Calculated properties

[PBE0-D3(BJ) on r2SCAN+rVV10 geometries] Si22C22O33H66 model of organosilicate glass (SiCOH) with a methyl-to-silicon ratio of 1, reaction Si-CH3 + CH3OH → Si-OCH3 + CH4 of one molecule with one Si-CH3 bond, minimum over the sampled bonds of this type (remark: barely checked against measurements; the glass is a bond-switching model; probably about 0.2 eV too low, to judge by coupled cluster on molecules): energy of the activated complex relative to the free gas and the bare glass = 1.55 eV
[PBE0-D3(BJ) on r2SCAN+rVV10 geometries] amorphous SiO2 (low density), reaction Si-O + H2 → Si-H + H-O of one molecule with one Si-O bond, scission of a representative 1.61 Å bond, with 4 O around the attacked silicon and 2 Si subtending 125° at the leaving oxygen (remark: barely checked against measurements; the glass is a bond-switching model; probably about 0.2 eV too low, to judge by coupled cluster on molecules; leaves out any barrier to the bond's final parting): energy of the activated complex relative to the free gas and the bare glass = 2.55 eV, activation energy Ea from the lowest-energy pre-reaction state at the bond = 2.61 eV
[r2SCAN+rVV10] sp²-hybridized amorphous BN, reaction B-N + HBr → B-Br + H-N of one molecule with one B-N bond, single typical site: bond length 1.48 Å, B under attack with 3 N neighbors, departing N with 3 B neighbors and angles to the bond of 105° and 108° (remark: barely checked against measurements; the glass is a bond-switching model; probably about 0.2 eV too low, to judge by coupled cluster on molecules; the highest of 3 saddles): energy of the activated complex relative to the free gas and the bare glass = 2.28 eV, activation energy Ea from the lowest-energy pre-reaction state at the bond = 2.31 eV
[r2SCAN+rVV10] amorphous Al3O3N, reaction Al-N + NH3 → Al-NH2 + H-N of one molecule with one Al-N bond, at one 2.04 Å bond picked for a low transition state, with the attacked Al bonded to 1 O and 3 N, and the leaving N to 4 Al at angles of 107°, 110° and 112° to the bond (remark: barely checked against measurements; a learned potential made the glass; other bonds change too; probably about 0.2 eV too low, to judge by coupled cluster on molecules; the search is unsure in glasses with a metal): energy of the activated complex relative to the free gas and the bare glass = 1.10 eV
[RPBE//r2SCAN+rVV10] Ge(100)(2×1) with two H atoms per dimer (one on each Ge), etch step (*Ge)2(*GeH)Ge(NH2) + HCl(g) → (*Ge)2GeCl(NH2) + *GeH2 (HCl breaking the Ge-Ge dimer bond), 1.28 nm² surface cell (remark: r2SCAN+rVV10 missed its lab check on barriers; a higher saddle may lie on the way): E(TS) − E(separated reactants) = 1.24 eV, reverse barrier = 1.24 eV
[r2SCAN+rVV10] hydroxylated hexagonal La2O3(0001), with 10.0 OH per nm², reaction O-H* + TiCl4 → O-TiCl3* + HCl (first ligand exchange), 1.20 nm² cell (remark: this method missed its lab check on barriers; the products lie above the transition state; the saddle covers only part of the step): apparent activation energy (TS relative to the separated reactants) = -2.70 eV
[r2SCAN on r2SCAN+rVV10 geometries] a-Si:H with 10 at.% H (H12Si108 model), reaction Si-H + H2S → Si-SH + H2 of one molecule with one Si-H bond, avg. over 3 typical bond sites (remark: barely checked against measurements; a learned potential made the glass; some cells of the glass have a lower form; probably about 0.2 eV too low, to judge by coupled cluster on molecules): energy of the activated complex relative to the free gas and the bare glass = 2.19 eV
[rev-vdW-DF2//r2SCAN+rVV10] bare Pt(111), reaction Pt(MeCp)Me3 → Pt(MeCp)Me2* + Me* (dissociative adsorption), 1.07 nm² cell (remark: r2SCAN+rVV10 missed its lab check on barriers; a higher saddle may lie on the way; crowded by its periodic images; its electronic state is in doubt): apparent activation energy (TS relative to the separated reactants) = -1.49 eV, reverse barrier = 0.56 eV